Calculated properties

Q: What does HSE06 hybrid DFT give for AgHg₂GaS₄ [I4̄2m, no. 121] (biaxial ε∥ = +2%, (001) plane)?
A: The ε⊥ (normal to the (001) plane) is -2.928 %.

Q: What does PET-MAD-S 1.6 (machine-learned potential) give for Sn2PbSi [C2]?
A: The GH is 22.30 GPa, the E_Hill is 57.34 GPa, the νH is 0.286, the longitudinal wave velocity of the polycrystalline aggregate is 3.506 km/s, the polycrystalline shear wave velocity is 1.920 km/s and the elastic Debye temperature θD is 199.8 K.

Task: estimate the r2SCAN meta-GGA result for ZrPtNi₄ [F4̄3m, no. 216] (remark: without LO-TO splitting).
Answer: ω_max(Γ) 376 cm^-1

Q: What does DFT-LDA give for ordered Ga₀.₅Al₀.₅P₀.₅Sb₀.₅ [P222₁, no. 17]?
A: The average volume per atom is 24 Å^3/atom.

Task: estimate the r2SCAN meta-GGA result for DyAg₃Ga₂ [P6/mmm, no. 191] (remark: doubtful).
Answer: near-Fermi-level density of states (DOS, window half-width ≈ 0.2 eV) 1.297 states/eV per atom and spin polarization near the Fermi level -64.30 %

Task: estimate the PBEsol+SOC result for Co₂FePb [Fm3̄m, no. 225].
Answer: net magnetic moment μ 1.4 μ_B/atom

Q: What does DFT (PBEsol) give for CaSrSb [I4/mmm]?
A: The elastic stiffness coefficient c44 is 20.90 GPa, the νH is 0.205, the longitudinal wave velocity of the polycrystalline aggregate is 3.881 km/s, the polycrystalline shear wave velocity is 2.363 km/s and the elastic Debye temperature θD is 241.7 K.

Q: What does HSE06 hybrid DFT give for Cu₂ZrP₂ [P3̄m1, no. 164] (uniaxial strain ε = +4.5% along [0001])?
A: The lowest zone-centre optic mode frequency (negative when imaginary) is 109.8 cm^-1.